DFT results

Q: What does HSE06 on r2SCAN geometries give for an In atom (bonded to 5 O; 2.98 Å from the defect) at interstitial H (charge -1; as H on metal; nearest metals In at 1.8 Å, In at 2.0 Å, In at 3.0 Å, In at 3.4 Å and Ga at 3.5 Å) in a-InGaO (In:Ga = 2:1) (remark: such values missed their lab check, which had only other elements; a learned potential made the glass; usually not the lowest form at this charge; includes a lasting rearrangement of the glass)?
A: The quadrupole coupling C_Q of ¹¹⁵In is 230 MHz.